Calculations on BaHfSi3O9 (P321) with DFT-r2SCAN yield a theoretical density of 4.73 g/cm³, a ΔE vs. competing phases of 70 meV atom⁻¹ and an atomization energy per atom of 6.67 eV/atom.
With DFT-r2SCAN, we obtain for RuP (Pnma) a theoretical density of 8.13 g/cm³, a ΔE vs. competing phases of -25 meV atom⁻¹, an atomization energy per atom of 5.47 eV/atom and a density of states at the Fermi energy of 0.19 per eV per atom. In experiments on it, the density is 8.194 g/cm³ (x-ray).